Simulation summary

AM05 gives ordered PtSi0.75Ge0.25 (Pm) a near-Fermi-level density of states (DOS, window half-width ≈ 0.4 eV) of 0.256 states/eV per atom.